YNiF6 [P-1] / r²SCAN+U / E(VB) − E(VB−1) in the spin channel of the valence-band maximum: 0.83 eV / splitting between the highest spin-up and highest spin-down valence states: 0.79 eV
BiCr2TaO8 [Cmmm, orthorhombic] / r²SCAN+U / E(VB) − E(VB−1) in the spin channel of the valence-band maximum: 0.02 eV
NaTl3MnCl6 [R-3c, rhombohedral] / r²SCAN+U+rVV10 / E(VB) − E(VB−1) in the spin channel of the valence-band maximum: 0.00 eV
Li2VOF4 [Cc, monoclinic] / r²SCAN+U / E(VB) − E(VB−1) in the spin channel of the valence-band maximum: 0.00 eV / splitting between the highest spin-up and highest spin-down valence states: 2.33 eV
Rb2Cu2US4 [C2/m, monoclinic] / r²SCAN / E(VB) − E(VB−1) in the spin channel of the valence-band maximum: 0.39 eV
GdZn3As3 [P63/mmc, hexagonal] / r²SCAN / E(VB) − E(VB−1) in the spin channel of the valence-band maximum: 0.00 eV
titanite-type NaFe(AsO4)F / r²SCAN+U / E(VB) − E(VB−1) in the spin channel of the valence-band maximum: 0.09 eV
Cs5As2Cl2 [Cmce] / r²SCAN+rVV10 / E(VB) − E(VB−1) in the spin channel of the valence-band maximum: 0.00 eV
AgHfTeO6 [C2/c, monoclinic] / r²SCAN / E(VB) − E(VB−1) in the spin channel of the valence-band maximum: 0.00 eV
FeB12H12 [P-1, triclinic] / r²SCAN+rVV10 / E(VB) − E(VB−1) in the spin channel of the valence-band maximum: 0.00 eV
Cs2KMn2Cl7 [I4/mmm, tetragonal] / r²SCAN+U+rVV10 / E(VB) − E(VB−1) in the spin channel of the valence-band maximum: 0.00 eV
NaLi2USe4 [I4/mmm, tetragonal] / r²SCAN / E(VB) − E(VB−1) in the spin channel of the valence-band maximum: 0.00 eV